Computed values

| formula | space group | theory | wavenumber of the lowest-lying optical phonon at the Brillouin zone centre (negative if imaginary) [cm⁻¹] |
|---|---|---|---|
| ordered Zn0.625Hg0.375S | P3m1 | PBEsol | 19.02 |